PET-MAD-S 1.6 (machine-learned potential) gives delta-WC (-3% biaxial strain parallel to (11-20)) a lowest optical phonon frequency at Γ (imaginary shown as negative) of 578.4 1/cm.
PBEsol gives tetragonal Ni₂ZrMg (space group P4/mmm, no. 123) a lowest optical phonon frequency at Γ (imaginary shown as negative) of 141.2 1/cm, a ρph(300 K) in the ab plane of 16.98 μΩ cm, a phonon-limited electrical resistivity ρc at 300 K of 17.43 μΩ cm, an electron-phonon coupling constant λ of 0.428 and a mean free path le of conduction electrons at 300 K of 6.178 nm.
LDA predicts that tetragonal PtCaSiGe₂ (space group I4mm, no. 107) has a lowest optical phonon frequency at Γ (imaginary shown as negative) of 101.8 1/cm.
PBEsol gives tetragonal GaIn₂P₃ (space group I-4m2, no. 119) a lowest optical phonon frequency at Γ (imaginary shown as negative) of 61.95 1/cm, a direction-averaged lattice contribution to the thermal conductivity at 300 K of 38.38 W m-1 K-1, a basal-plane (⊥ c) lattice thermal conductivity at T = 300 K of 42.09 W m-1 K-1 and a κl,avg (300 K, no isotope scattering) of 39.30 W m-1 K-1.
PBEsol predicts that tetragonal Nb₂TaP₃ (space group I4₁md, no. 109) has a lowest optical phonon frequency at Γ (imaginary shown as negative) of 64.28 1/cm.
PBEsol predicts that cubic TlPN₂ (space group Fd-3m, no. 227) (with the lattice vectors of CsPN₂) has a lowest optical phonon frequency at Γ (imaginary shown as negative) of -190.4 1/cm.
PBEsol predicts that rhombohedral ordered In₀.₆Al₀.₄P₀.₂Sb₀.₈ (space group R3m, no. 160) (+3% biaxial strain parallel to (0001)) has a lowest optical phonon frequency at Γ (imaginary shown as negative) of 27.32 1/cm.
r2SCAN predicts that tetragonal WZr₄ (space group I4/m, no. 87) has a lowest optical phonon frequency at Γ (imaginary shown as negative) of 77.39 1/cm.
r2SCAN gives cubic Ra₂NaO₆I (space group Fm-3m, no. 225) a lowest optical phonon frequency at Γ (imaginary shown as negative) of 87.67 1/cm, an average ε∞ of 3.402, a long-wavelength refractive index n∞ averaged over polarisation directions of 1.845 and an extraordinary minus ordinary refractive index of 0.000.
r2SCAN gives orthorhombic MgCa₄Te₅ (space group Immm, no. 71) a lowest optical phonon frequency at Γ (imaginary shown as negative) of -39.51 1/cm, an average ε∞ of 6.190 and a long-wavelength refractive index n∞ averaged over polarisation directions of 2.488.
PET-MAD-S 1.6 (machine-learned potential) gives rhombohedral SnCd₄SSe₄ (space group R3m, no. 160) (with the lattice vectors of Pb₄SnSSe₄) a lowest optical phonon frequency at Γ (imaginary shown as negative) of -34.12 1/cm.
PBEsol gives tetragonal W₃Si₄ (space group I4/mmm, no. 139) (sheared by +3.38% between the [110] and [001] axes) a lowest optical phonon frequency at Γ (imaginary shown as negative) of 127.2 1/cm.
HSE06 predicts that monoclinic Cd₂KCsSPo₂ (space group Cm, no. 8) (+1.2% biaxial strain parallel to (001)) has a lowest optical phonon frequency at Γ (imaginary shown as negative) of 38.69 1/cm.
PET-MAD-S 1.6 (machine-learned potential) gives hexagonal PtMo (space group P-6m2, no. 187) (with the lattice vectors of MoRu) a lowest optical phonon frequency at Γ (imaginary shown as negative) of 169.3 1/cm.
PET-OMat-S (machine-learned potential) predicts that trigonal Ta₂TiCN₂ (space group P3m1, no. 156) has a lowest optical phonon frequency at Γ (imaginary shown as negative) of 96.20 1/cm.
rVV10 predicts that rhombohedral CO₂ (space group R-3m, no. 166) (at a pressure of 3 GPa) has a lowest optical phonon frequency at Γ (imaginary shown as negative) of 209.5 1/cm.